Computed values

With r²SCAN, we obtain for a neutral Fe vacancy (V<sub>Fe</sub>) in FeRbSe<sub>2</sub> in C2/c, No. 15 (32-atom host supercell, chemical potentials taken from the elemental phases) a formation energy of 3.3 eV.

With HSE, we obtain for substitutional Ag on the Ru site (Ag<sub>Ru</sub>) in Co<sub>3</sub>RuLa<sub>2</sub> in P6<sub>3</sub>/mmc, No. 194 (site fraction 1/6) a substitution energy of 0.7 eV.

Calculations on a free-standing 2D crystal of epsilon-indium(II) selenide in P-6m2, No. 187 (1 monolayer) with r2SCAN+D3(BJ) yield a mean distance to the nearest neighbour of 2.645 Å, a height between the outermost atoms of 5.334 Å and a lattice constant a of 4.016 Å.

Calculations on GaAcF<sub>6</sub> in R-3m, No. 166 with r2SCAN+D4 yield a computed band gap of 7.2 eV.

With GGA-PBEsol, we obtain for the (110) surface of Zr2NbAg in P4/mmm (7.2 Å film) a work function of 4.2 eV.

With LDA, we obtain for a neutral vanadium-on-Ti antisite defect (site 1 of 2) in VTi<sub>3</sub>N<sub>4</sub> in Cmmm, No. 65 (32-atom supercell) a density of states within about 0.4 eV of the Fermi level of 0.536 states/eV per atom.

Calculations on substitutional As on the Se site (As<sub>Se</sub>) (site 1 of 2) in Hg<sub>3</sub>Tl<sub>2</sub>Se<sub>4</sub> in C2/c, No. 15 (site fraction 1/16) with HSE yield a substitution energy of 1.8 eV.

With SevenNet-0 (machine-learned potential), we obtain for Sn<sub>6</sub>Co<sub>6</sub>Ti in P6/mmm, No. 191 a volume of 16 Å³/atom.

Calculations on a (100) slab of Zn<sub>4</sub>PdPt (slab thickness of about 8 Å, surface indexed in the ordered cell) with r²SCAN yield a work function of 3.9 eV.

Calculations on In<sub>2</sub>GaScN<sub>4</sub> in Pm, No. 6 with PET-OMat-S+D3(BJ) (machine-learned potential) yield a volume of 14 Å³/atom.

With HSE, we obtain for the (001) surface of Sr2SiO4 in Fddd (16.1 Å film) a computed smallest direct gap of 5.072 eV.

Calculations on neutral interstitial C (C<sub>i</sub>) in PtLaMg in P31m, No. 157 (27-atom supercell) with HSE12s yield a density of states within about 0.4 eV of the Fermi level of 0.561 states/eV per atom.

Calculations on Ge substituting for N (site 3 of 4) in In3N2P in P1 (1 in 8) with WC (remark: doubtful: it includes the strain energy of another functional's geometry) yield a substitution energy of 1.0 eV.

With HISS+SOC, we obtain for substitutional Se on the S site (Se<sub>S</sub>) (site 3 of 4) in a sheet of ReWS<sub>4</sub> (site fraction 1/24) (remark: doubtful) a computed widest gap near the Fermi level of 0.768 eV.

With TM, we obtain for substitutional Br on the C site (Br<sub>C</sub>) in AlNb<sub>2</sub>C MAX phase (site fraction 1/8) a density of states within about 0.4 eV of the Fermi level of 0.393 states/eV per atom.

With BLYP, we obtain for V<sub>4</sub>NbTi in F-43m, No. 216 a density of states within about 0.4 eV of the Fermi level of 1.569 states/eV per atom.

Calculations on a (11-20)-oriented surface of AgScGe in P-6m2, No. 187 (10.8 Å thick film) with HSE yield a work function of 4.2 eV.

With r²SCAN, we obtain for the (001) surface of Sr4RhAg in C2/c (11.5 Å film) a density of states within about 0.2 eV of the Fermi level of 0.689 states/eV per atom.

With GGA-PBEsol, we obtain for a (10-11)-oriented surface of Co<sub>6</sub>Nb<sub>4</sub>Ta<sub>3</sub> in R-3m, No. 166 (4.2 Å thick film) a mean distance to the nearest neighbour of 2.446 Å, a distance between the film's outermost nuclei of 3.436 Å and a shortest distance between two atoms of 2.369 Å.

Calculations on a (100)-oriented surface of strontium dioxide in Immm, No. 71 (10.5 Å thick film) with GGA-PBEsol yield an electron affinity of 1.6 eV.

Calculations on K16Au4TeCl11 in I4/mmm with BEEF-vdW yield a largest spin moment on one atom of 0.405 μB.

Calculations on Ti substituting for Lu in scheelite-type LuVO4 in I41/a (1 in 4) with r²SCAN yield a net spin moment of the cell of 1 μB and a largest spin moment on one atom of 0.712 μB.

With r²SCAN, we obtain for ordered Mg<sub>0.2</sub>Zn<sub>0.8</sub>Pt in P4/mmm, No. 123 a lattice constant a of 2.877 Å, a lattice constant c of 17.40 Å, a density of 14.54 g/cm³, a mean distance to the nearest neighbour of 2.665 Å and a shortest distance between two atoms of 2.648 Å.

Calculations on a (100)-oriented surface of In<sub>4</sub>Co<sub>2</sub>Sc<sub>5</sub> in Pbam, No. 55 (3.7 Å thick film) with r²SCAN yield a density of states within about 0.2 eV of the Fermi level of 0.782 states/eV per atom, a spin polarisation near the Fermi level of 33.12 % and a largest spin moment on one atom of 0.883 μB.